| formula | method | calculated least direct gap [eV] | calculated band gap with spin-orbit coupling [eV] |
|---|---|---|---|
| cubic HfW2O8 | HSE06 | 5.54 | 5.40 |